Calculated properties

[r2SCAN+rVV10] clean Ru(0001), reaction HfCp(NMe2)3 → Hf(C5H5)(NMe2)2* + NMe2* (HfCp(NMe2)3 = (cyclopentadienyl)tris(dimethylamido)hafnium) at a full inhibitor layer of CF3COOH (bound by CF3COOH → C2O2F3* + ½ H2; 6.3 per nm²), less one molecule per cell,, 1.57 nm² cell (remark: an unconfirmed saddle; the inhibitors move aside, over an unknown barrier): atoms-in-molecules (AIM) charge of the reacting Ru atom at the transition state = 0.02 e, atoms-in-molecules (AIM) charge of the reacting Hf atom at the transition state = 2.31 e, atoms-in-molecules (AIM) charge of the reacting N atom at the transition state = -1.15 e